DFT results

Within MACE-MPA-0 (machine-learned potential), Sr2Li2CoO2S2 (space group I4/mmm) (+1.5% uniaxial strain along [001]) (remark: doubtful: it relaxed to a cell whose proportions differ from the given one's by over 8%) is found to have an E_strain of 1.000 meV atom⁻¹ and a uniaxial tensile stress (negative in compression) of 1.321 GPa.

Within EAM (force field), Zr₃Co intermetallic (space group Cmcm, orthorhombic) ([010]–[001] shear strain: +0.75%) (remark: doubtful: it relaxed to a cell whose proportions differ from the given one's by over 8%) is found to have an E_strain of 0.176 meV atom⁻¹ and a stress in shear of 0.381 GPa.

Within DFT-PBEsol, hexagonal diamond silicon (ε_[0001] = -0.5%, uniaxial) is found to have an E_strain of 0.328 meV atom⁻¹ and a uniaxial tensile stress (negative in compression) of -1.000 GPa.

Within DFT-r2SCAN, Al₂BP₂As (space group I-4m2, tetragonal) (ε_[100] = +2%, uniaxial) is found to have an E_strain of 3.483 meV atom⁻¹ and a uniaxial tensile stress (negative in compression) of 3.061 GPa.

Within MACE-MPA-0 (machine-learned potential), Y₂NiAg intermetallic (space group Amm2, orthorhombic) ([001]–[100] shear strain: +6.75%) is found to have an E_strain of 10.58 meV atom⁻¹ and a stress in shear of 2.215 GPa.

Within WC, aluminum nitride (space group F-43m, cubic) (+3% biaxial strain parallel to (001)) is found to have an E_strain of 14.02 meV atom⁻¹ and a mean biaxial stress (tension positive) of 7.040 GPa.

YPd intermetallic (space group Cmcm, orthorhombic) (+2.4% strain along the [010] axis, no transverse cell relaxation) was studied in MEAM (force field), where its E_strain equals 7.924 meV atom⁻¹ and its uniaxial tensile stress (negative in compression) equals 4.717 GPa.

2H delafossite silver aluminate (ε_[0001] = +2%, uniaxial) was studied in MS-PBEl, where its E_strain equals 5.581 meV atom⁻¹ and its uniaxial tensile stress (negative in compression) equals 8.163 GPa.